CsO₆OsTa in Imma
functional: r²SCAN
electronic density of states N(EF) with SO coupling: 0.50 per eV per atom

CuMnSeTe₂Tl in P2₁/m
functional: r2SCAN+rVV10
electronic density of states N(EF) with SO coupling: 0.37 per eV per atom

Fr2CrBr4 in I4/mmm
functional: r2SCAN+U+rVV10
electronic density of states N(EF) with SO coupling: 0.10 per eV per atom

PtIrS4 in C2/m
functional: r2SCAN+rVV10
electronic density of states N(EF) with SO coupling: 0.36 per eV per atom
SOC-corrected cohesive energy: 4.54 eV atom⁻¹

Ta6AlSn in Pm-3
functional: r²SCAN
electronic density of states N(EF) with SO coupling: 1.45 per eV per atom

BiPt₇Sb₂ in I4/mmm
functional: r²SCAN
electronic density of states N(EF) with SO coupling: 0.32 per eV per atom

GaMg₆Pt₂ in Immm
functional: r²SCAN
electronic density of states N(EF) with SO coupling: 0.42 per eV per atom

AlSnZn in P4/nmm
functional: r²SCAN
electronic density of states N(EF) with SO coupling: 0.39 per eV per atom